compound & space group & case & functional & remark & surface formation energy [J/m²] \\
\hline
Ti$_3$MnCo$_4$(01-18) & R-3m & - & r2SCAN & - & 2.47 \\
Y$_2$BC$_2$(110) & I4/mmm & - & PBEsol & - & 1.22 \\
beta-NaFeO2-type ZnGeN$_2$(110) & - & - & r2SCAN & may be polar & 1.95 \\
Li$_5$MgIn$_2$(0001) & R-3m & - & r2SCAN & - & 0.64 \\
Zr$_5$N$_2$(510) & C2/c & - & r2SCAN & - & 1.86 \\
SrAu$_4$Zn$_6$(11-21) & P-6m2 & - & r2SCAN & - & 0.93 \\
Tl$_3$AgTe$_2$(001) & P2$_1$/c & - & r2SCAN+rVV10 & - & 0.39 \\
MgZn$_2$S$_3$(100) & Cmc2$_1$ & - & r2SCAN+rVV10 & - & 0.61 \\
CoBe$_2$(331) & Fd-3m & - & r2SCAN & - & 2.78 \\
Sc$_2$Mn$_3$Al(20-1) & C2 & - & r2SCAN & - & 1.62 \\
KAsO$_3$(102) & P-1 & - & r2SCAN & - & 0.25 \\
PtGe$_4$(010) & Ccce & - & r2SCAN & - & 0.49 \\
MgHgTeSe & R3m & (01-15) surface & r2SCAN+rVV10 & may be polar & 0.47 \\
zircon-type NbBO$_4$(101) & - & - & r2SCAN & - & 0.90 \\
Sm$_2$Ti$_2$O$_7$(110) & Fd-3m & - & PBEsol & - & 1.13 \\
HfZr$_2$N(221) & C222$_1$ & - & r2SCAN & - & 2.19 \\